Computed values

At the r2SCAN on r2SCAN+rVV10 geometries level, an m-ZrO2 (111) slab in vacuum (P21/c, 6 cation layers) (bare, doped with 1 Ti for Zr per 49 Å² cell, dopants in the second cation layer) (remark: not checked against measurements) shows an E_sol vs. TiO2 (rutile, consumed) and ZrO2 (monoclinic, released) of 0.196 eV per Ti and a doping-induced shift of the dopant-side vacuum level relative to the far-side vacuum level of 0.13 eV.

At the one-shot HSE06 on r2SCAN+rVV10 orbitals and geometries level, an m-HfO2 (-111) slab in vacuum (P21/c, 6 cation layers) (with 2 H2O taken up on each face, doped with 1 Ti for Hf per 44 Å² cell, dopants in the second cation layer) (remark: not checked against measurements) shows an E_sol vs. TiO2 (rutile, consumed) and HfO2 (monoclinic, released) of 0.384 eV per Ti.